With optB88-vdW//rev-vdW-DF2, we obtain for the bond scission of adsorbed PH2 that gives PH* and H* on rhodium (100) (remark: the same calculation in rev-vdW-DF2 missed its lab check; the saddle is mainly another motion than the bond's breaking) a reaction barrier measured from the adsorbed reactant of 0.05 eV.

With r2SCAN+rVV10//rev-vdW-DF2, we obtain for the reaction Ni(CH3C(CH2)CH3)* → Ni* + CH3C(CH2)CH3* on Al-terminated NiAl(100) (remark: the same calculation in rev-vdW-DF2 missed its lab check; the barrier may be too low, as DFT didn't follow the whole path) a reaction barrier measured from the adsorbed reactant of 0.94 eV.

Calculations on the reaction Ir(CH2CHCHCH2)(Cp)* → Ir(CH2CHCHCH2)* + (Cp)* on Ir(111) precovered with 1.9 (Cp) per nm² (1.61 nm² cell) with RPBE//rev-vdW-DF2 (remark: the layer has a lower arrangement that the search missed; DFT didn't follow the whole path; the reactant is unbound in this method, so this means little) yield a reaction barrier measured from the adsorbed reactant of 1.71 eV.

Calculations on breakdown of Mo(CH2CHCHCH2)3* into Mo(CH2CHCHCH2)2* and CH2CHCHCH2* on an Mo(110) surface carrying a preadsorbed O layer of 11.4 atoms per nm² (1.75 nm² cell) with rev-vdW-DF2 (remark: this method missed its lab check on clean surfaces' barriers; the layer has a lower arrangement that the search missed; the barrier may be far too high, as the path may not begin at the reactant's lowest pose; the layer rearranges into a higher form than its reference, and a lower one may exist; only an estimate, as no saddle converged) yield a reaction barrier measured from the adsorbed reactant of 2.10 eV.

Calculations on the reaction Ru(C2H5)Cp(CO)2* → Ru(C2H4)Cp(CO)2* + H* on Ru(10-11) with rev-vdW-DF2 (remark: this method missed its lab check; the barrier may be far too high, as the path may not begin at the reactant's lowest pose) yield a reaction barrier measured from the adsorbed reactant of 0.76 eV.

With optB88-vdW//rev-vdW-DF2, we obtain for the elementary step CH3C(CH2)NCCHN* → CH3C(CH)NCCHN* + H* at the Co/Si-terminated (110) surface of CoSi2 (remark: the same calculation in rev-vdW-DF2 missed its lab check) a reaction barrier measured from the adsorbed reactant of 0.36 eV.